Calculated properties

| Formula | Space group | Case | Method | Calculated band gap [eV] | experiment |
|---|---|---|---|---|---|
| SnSe2 | R-3m | +3% uniaxial strain along [11-20] | r2SCAN+rVV10 | 0.50 | unstrained SnSe2 (P-3m1): band gap 1.05 eV (approximate value) |
| LaScCu2Ni2 | No. 164 | - | DFT (LDA) | 0.00 | - |
| NbPdSi | No. 62 | - | HISS | 0.00 | - |
| Co6Sn5Al | No. 65 | (010) biaxial strain, ε = +2.4% | DFT-PBEsol | 0.00 | - |